Calculated properties

According to r²SCAN, lithium strontium phosphate (LiSrPO4) (P6_1, hexagonal) has a n (E ⊥ c) of 1.615 and a refractive index for polarisation parallel to the c-axis of 1.623.
According to r2SCAN+U, Ba2CoUO6 (Fm-3m, cubic) has a volume per atom of 14.8 Å^3/atom.
At the r2SCAN and HSE06 level, Sr2Cu(HSeO3)2(SeO3)2 (P-1, triclinic) shows an optical dielectric constant of 3.03, a lattice contribution to the static dielectric constant of 4.04, an optical index n of 1.74, a Δn of 0.158, a normal-incidence reflectance below the band gap of 0.073 and an electronic polarisability of 28.9 Å³ per formula unit.
According to r²SCAN, CdZnSeS (P3m1, trigonal) (calculated at 300 K) has a frequency at which the normalised accumulated lattice thermal conductivity reaches 50% of 40 cm^-1 and a frequency at which the normalised accumulated lattice thermal conductivity reaches 90% of 83 cm^-1.
At the r²SCAN level, Rh2CuB (Cmcm, orthorhombic) shows an electron–phonon coupling constant λ of 0.25, a Σλ_ν/λ for the three lowest phonon branches (ν = 1–3) of 29 %, a SC transition temperature (Tc) of 0.00 K, an anisotropic Tc of 0.00 K, a renormalized Sommerfeld coefficient γ0(1 + λep) of 7.8 mJ/(K² mol of formula units) and a total DOS at the Fermi level (both spins) of 0.67 per eV per atom.
According to r2SCAN+U, NiGaAlO4 (Imma, orthorhombic) has an rms displacement of Ni along the a axis at 298 K of 0.057 Å, a u_rms(Ni) along b at 298 K of 0.058 Å, a 298 K rms displacement ⟨u_c²⟩^(1/2) of nickel atoms of 0.058 Å, an rms displacement of Ga along the a axis at 298 K of 0.057 Å, a u_rms(Ga) along b at 298 K of 0.056 Å and a 298 K rms displacement ⟨u_c²⟩^(1/2) of gallium atoms of 0.055 Å.
At the r²SCAN level, CuPtGaO4 (Imma, orthorhombic) shows a largest phonon frequency in the Brillouin zone of 609 cm^-1, an average phonon frequency ⟨ω⟩ of 350 cm^-1, a Debye temperature from the mean phonon frequency of 672 K, a width of the widest forbidden frequency range between phonon bands of 0 cm^-1, a vibrational energy at 0 K of 65.1 meV/atom and a specific isochoric heat capacity cv at T = 298 K of 0.342 kJ/(kg K).
At the r²SCAN level, SrY2Si3O10 (P-1, triclinic) shows a 1D u_rms(Sr) at 0 K of 0.041 Å, a 1D u_rms(Y) at 0 K of 0.036 Å, a 1D u_rms(Si) at 0 K of 0.041 Å and a 1D u_rms(O) at 0 K of 0.057 Å.
At the r2SCAN with spin–orbit coupling level, electrons in BaMgPF (P4/nmm) shows a Seebeck coefficient at room temperature and a carrier concentration of 1e+18 cm⁻³ of -415 μV K⁻¹, a Seebeck coefficient at room temperature and a carrier concentration of 1e+19 cm⁻³ of -224 μV K⁻¹, a Seebeck coefficient at room temperature and a carrier concentration of 1e+20 cm⁻³ of -78 μV K⁻¹ and a Seebeck coefficient at room temperature and a carrier concentration of 1e+21 cm⁻³ of -21 μV K⁻¹.
At the r2SCAN with spin–orbit coupling level, holes in β-Ge3N4 (P63/m) shows a peak τ-scaled power factor σS²/τ at room temperature of 15 ×10¹⁰ W/(m K² s), a peak τ-scaled power factor σS²/τ at 600 K of 30 ×10¹⁰ W/(m K² s) and a peak τ-scaled power factor σS²/τ at 900 K of 39 ×10¹⁰ W/(m K² s).
At the r²SCAN level, AgCuF6 (R-3, rhombohedral) shows a F_vib including zero-point energy at 50 K of 52 meV/atom, a F_vib including zero-point energy at 100 K of 50 meV/atom, a F_vib including zero-point energy at 200 K of 39 meV/atom, a F_vib including zero-point energy at 298 K of 19 meV/atom, a F_vib including zero-point energy at 600 K of -82 meV/atom and a F_vib including zero-point energy at 1000 K of -272 meV/atom.
At the r2SCAN+U and HSE06 level, CrTa3(PO4)6 (R3, rhombohedral) shows a maximum longitudinal piezoelectric coefficient e33* of 0.14 C/m2, a highest longitudinal piezoelectric charge constant d of 1.2 pC/N, a largest shear piezoelectric modulus d of 2.0 pC/N, an absolute value of the hydrostatic piezoelectric charge coefficient of 0.1 pC/N, a maximum longitudinal g coefficient of 14.9 mV m/N and a (k_t²)_max of 0.1 %.